Computed values

[PBE0-D3(BJ)//ωB97X-D3(BJ)] reactant complex of the gas-phase abstraction Ir(MeCp)(chd) + CH3 → Ir(cyclo[CH2CHCHCHCHCH])(MeCp) + CH4, doublet; chd: 1,3-cyclohexadiene (remark: not checked against measurements): 298 K enthalpy referenced to the isolated reactants = -5.3 kJ/mol
[PBE0-D3(BJ)//ωB97X-D3(BJ)] pre-reactive complex for gas-phase ligand exchange between SiH(CH3)3 and AlCl3 to form SiHCl(CH3)2 and Al(CH3)Cl2, calculated as a singlet (remark: not checked against measurements): 298 K enthalpy referenced to the isolated reactants = -65.0 kJ/mol
[ωB97M-V//ωB97X-D3(BJ)] reactant complex of the gas-phase reaction Zr(N(CH3)2)4 + SiH(NH2)3 → ZrH(N(CH3)2)3 + Si(NH2)3(N(CH3)2), singlet; second reactant: a molecular model of a hydride on nitride; surface modeled: silicon nitride (remark: not checked against measurements): 298 K enthalpy referenced to the isolated reactants = -55.2 kJ/mol
[r²SCAN-D4//ωB97X-D3(BJ)] pre-reactive complex of the abstraction MoOCl3 + SiH3 → MoOCl2 + SiH3Cl in the gas phase, spin triplet (remark: not checked against measurements): 298 K enthalpy referenced to the isolated reactants = -9.9 kJ/mol
[r²SCAN-D4//ωB97X-D3(BJ)] product complex of the gas-phase reaction RuCp2 + Si(NH2)4 → Ru(NHSi(NH2)3)Cp + CpH, singlet; second reactant: a molecular model of an amino group; surface modeled: silicon nitride (remark: not checked against measurements): 298 K enthalpy referenced to the isolated reactants = 136.6 kJ/mol
[ωB97M-V//ωB97X-D3(BJ)] reactant complex of the gas-phase oxidative addition Ru(tmm)(CO)2 + Si2H6 → Ru(SiH3)2(tmm)(CO)2, singlet; tmm: trimethylenemethane (remark: not checked against measurements): 298 K enthalpy referenced to the isolated reactants = -117.6 kJ/mol
[PBE0-D3(BJ)//ωB97X-D3(BJ)] product complex of the gas-phase reaction MoO2Br2 + Si(OCH3)(OSiH3)3 → MoO2(OSi(OSiH3)3)Br + CH3Br, singlet; second reactant: a molecular model of a methoxy group; surface modeled: silica (remark: not checked against measurements): 298 K enthalpy referenced to the isolated reactants = -53.2 kJ/mol
[ωB97M-V//ωB97X-D3(BJ)] the reactant complex of the gas-phase ligand exchange ScCl3 + SiH(CH3)3 → ScHCl2 + SiCl(CH3)3, singlet (remark: not checked against measurements): 298 K enthalpy referenced to the isolated reactants = -73.2 kJ/mol
[PBE0-D3(BJ)//ωB97X-D3(BJ)] the reactant complex of the gas-phase oxygen transfer Ir(acac)(CO) + N2O → IrO(acac)(CO) + N2, singlet; acac: acetylacetonate (remark: not checked against measurements; strong spin-orbit coupling is left out): 298 K enthalpy referenced to the isolated reactants = -101.6 kJ/mol
[ωB97M-V//ωB97X-D3(BJ)] the reactant complex of the gas-phase protolysis NbCl5 + HCOOH → Nb(HCOO)Cl4 + HCl, singlet (remark: not checked against measurements): 298 K enthalpy referenced to the isolated reactants = -77.8 kJ/mol
[PW6B95-D3(BJ)//ωB97X-D3(BJ)] the product complex of the gas-phase reaction Si(OCH3)3(CH2CH2CH3) + Si(NH2)4 → Si(NH2)3(NHSi(OCH3)2(CH2CH2CH3)) + CH3OH, singlet; second reactant: a molecular model of an amino group; surface modeled: silicon nitride (remark: not checked against measurements): 298 K enthalpy referenced to the isolated reactants = -1.9 kJ/mol
[PW6B95-D3(BJ)//ωB97X-D3(BJ)] intermediate of the gas-phase ligand exchange Pt(MeCp)(CH3)3 + AlH3 → PtH(CH3)3 + AlH2(MeCp), on the singlet surface, new bonds made with the old ones still present (remark: not checked against measurements): 298 K enthalpy referenced to the isolated reactants = -129.5 kJ/mol
[PBE0-D3(BJ)//ωB97X-D3(BJ)] reactant complex of the gas-phase oxidative addition Ir(C2H4)Cp + SiH2Cl2 → Ir(SiH2Cl)(C2H4)CpCl, calculated as a singlet (remark: not checked against measurements): 298 K enthalpy referenced to the isolated reactants = -57.7 kJ/mol
[ωB97M-V//ωB97X-D3(BJ)] pre-reactive complex for gas-phase ligand exchange between RhCl(CO)2 and BH3 to form RhH(CO)2 and BH2Cl, calculated as a singlet (remark: not checked against measurements): 298 K enthalpy referenced to the isolated reactants = -99.9 kJ/mol
[ωB97M-V//ωB97X-D3(BJ)] reactant complex for gas-phase oxidative addition of HI to Pt(CH3)2 to give PtH(CH3)2I, calculated as a singlet (remark: not checked against measurements): 298 K enthalpy referenced to the isolated reactants = -50.3 kJ/mol
[PBE0-D3(BJ)//ωB97X-D3(BJ)] reactant complex of the gas-phase protolysis MoH2Cp2 + CH3OH → MoH2(CH3O)Cp + CpH, calculated as a singlet (remark: not checked against measurements): 298 K enthalpy referenced to the isolated reactants = -29.8 kJ/mol
[ωB97M-V//ωB97X-D3(BJ)] MoOF4···Si(OCH3)(OSiH3)3 precursor complex for gas-phase conversion to MoO(OSi(OSiH3)3)F3 and CH3F, singlet; second reactant: a molecular model of a methoxy group; surface modeled: silica (remark: not checked against measurements): 298 K enthalpy referenced to the isolated reactants = -79.2 kJ/mol
[ωB97M-V//ωB97X-D3(BJ)] the reactant complex of the gas-phase protolysis SiH3N(CH3)2 + HCOOH → SiH3OCHO + HN(CH3)2, singlet (remark: not checked against measurements): 298 K enthalpy referenced to the isolated reactants = -39.3 kJ/mol
[PW6B95-D3(BJ)//ωB97X-D3(BJ)] pre-reactive complex of the abstraction TaBr5 + CH3 → TaBr4 + CH3Br in the gas phase, doublet state (remark: not checked against measurements; strong spin-orbit coupling is left out): 298 K enthalpy referenced to the isolated reactants = -28.6 kJ/mol
[PW6B95-D3(BJ)//ωB97X-D3(BJ)] post-reaction complex of the ligand exchange SiH2I2 + Al(CH3)3 → SiHI2CH3 + AlH(CH3)2 in the gas phase, calculated as a singlet (remark: not checked against measurements): 298 K enthalpy referenced to the isolated reactants = -49.0 kJ/mol
[PW6B95-D3(BJ)//ωB97X-D3(BJ)] an intermediate of the gas-phase ligand exchange HfCl4 + Al(CH3)3 → Hf(CH3)Cl3 + Al(CH3)2Cl, singlet, with both the old and the new bonds (remark: not checked against measurements): 298 K enthalpy referenced to the isolated reactants = -80.5 kJ/mol
[ωB97M-V//ωB97X-D3(BJ)] the reactant complex of the gas-phase insertion TaBr5 + SiH2 → Ta(SiH2Br)Br4, singlet (remark: not checked against measurements): 298 K enthalpy referenced to the isolated reactants = -118.3 kJ/mol
[ωB97M-V//ωB97X-D3(BJ)] the reactant complex of the gas-phase addition MoOCl3 + CH3OH → Mo(CH3O)(OH)Cl3, doublet (remark: not checked against measurements): 298 K enthalpy referenced to the isolated reactants = -102.0 kJ/mol
[ωB97M-V//ωB97X-D3(BJ)] post-reaction complex of the ligand exchange MoCl4 + SiH2I2 → MoCl3I + SiH2ClI in the gas phase, spin triplet (remark: not checked against measurements): 298 K enthalpy referenced to the isolated reactants = -31.9 kJ/mol
[r²SCAN-D4//ωB97X-D3(BJ)] reactant complex of the gas-phase protolysis MoOCl4 + (CH3)3CNH2 → MoO((CH3)3CNH)Cl3 + HCl, calculated as a singlet (remark: not checked against measurements): 298 K enthalpy referenced to the isolated reactants = -84.6 kJ/mol
[ωB97M-V//ωB97X-D3(BJ)] intermediate in the gas-phase protonolysis reaction Rh(CH2CHCH2)(CO)2 + HI → RhI(CO)2 + CH3CHCH2, on the singlet surface, with no reacting bonds present except the existing Rh–C and the new Rh–I (remark: not checked against measurements): 298 K enthalpy referenced to the isolated reactants = -36.2 kJ/mol
[PW6B95-D3(BJ)//ωB97X-D3(BJ)] ligand-transfer intermediate in the gas-phase reaction YCl3 + Al(CH3)3 → Y(CH3)Cl2 + Al(CH3)2Cl, on the singlet surface, new bonds made with the old ones still present (remark: not checked against measurements): 298 K enthalpy referenced to the isolated reactants = -140.1 kJ/mol
[PBE0-D3(BJ)//ωB97X-D3(BJ)] the reactant complex of the gas-phase protolysis InCl3 + HI → InCl2I + HCl, singlet (remark: not checked against measurements): 298 K enthalpy referenced to the isolated reactants = -34.9 kJ/mol
[ωB97M-V//ωB97X-D3(BJ)] the reactant complex of the gas-phase insertion TiCpCl3 + SiCl2 → Ti(SiCl3)CpCl2, singlet (remark: not checked against measurements): 298 K enthalpy referenced to the isolated reactants = -30.1 kJ/mol
[ωB97M-V//ωB97X-D3(BJ) (ωB97X-V for some structures)] product complex of the gas-phase abstraction Ni(tmeda)Cl2 + OH → Ni(CH3N(CH3)CH2CHN(CH3)CH3)Cl2 + H2O, doublet; tmeda: tetramethylethylenediamine (remark: not checked against measurements; spin-contaminated): 298 K enthalpy referenced to the isolated reactants = -164.4 kJ/mol
[PBE0-D3(BJ)//ωB97X-D3(BJ)] product complex of the gas-phase ligand exchange Cu(iPr-amd) + AlH3 → CuH + AlH2(iPr-amd), singlet; iPr-amd: N,N'-diisopropylacetamidinate (remark: not checked against measurements): 298 K enthalpy referenced to the isolated reactants = -283.1 kJ/mol
[PBE0-D3(BJ)//ωB97X-D3(BJ)] the reactant complex of the gas-phase oxidative addition RhCl3 + HCl → RhHCl4, singlet (remark: not checked against measurements; a ground state's spin is unsure): 298 K enthalpy referenced to the isolated reactants = -47.3 kJ/mol